Simulation summary

With DD-PBE0 on HSE06 geometries, we obtain for Ti on Hf's site next to interstitial O in HfO2 [Pca21] (charge +1, spin 1/2, about C1 symmetry, nucleus: O with 3 Hf at 2.05 to 2.13 Å and 1 Ti at 2.70 Å, 2.52 Å from the atom with the most spin) (remark: this charge is never the stable one; the electron may be partly the host's own) a ¹⁷O Fermi contact term of -7.65 MHz, an axial component of the ¹⁷O hyperfine tensor, (A∥ − A_iso)/2 of -4.42 MHz, a ¹⁷O C_Q of -0.95 MHz and a N↑ − N↓ in the atom's Voronoi cell of 0.024 electrons.
Calculations on La_Zr-Ti_Zr in monoclinic ZrO2 (charge -2, spin 1/2, about C1 symmetry, nucleus: O with 1 Ti at 1.92 Å, 1 Zr at 2.05 Å and 1 La at 2.27 Å, 1.92 Å from the atom with the most spin) with PBEsol on HSE06 geometries yield a ¹⁷O Fermi contact term of 4.36 MHz, an axial component of the ¹⁷O hyperfine tensor, (A∥ − A_iso)/2 of -2.38 MHz, a ¹⁷O C_Q of 2.11 MHz and a N↑ − N↓ in the atom's Voronoi cell of 0.011 electrons.
Calculations on N_O-Zn_Al in corundum (Al2O3) (charge +1, spin 1/2, about C1 symmetry, nucleus: O with 3 Al at 1.83 to 1.94 Å and 1 Zn at 2.01 Å, 2.99 Å from the atom with the most spin) with DD-PBE0 on HSE06 geometries (remark: this charge is never the stable one) yield a ¹⁷O Fermi contact term of -8.57 MHz, an axial component of the ¹⁷O hyperfine tensor, (A∥ − A_iso)/2 of -4.39 MHz, a ¹⁷O C_Q of 1.98 MHz and a N↑ − N↓ in the atom's Voronoi cell of 0.023 electrons.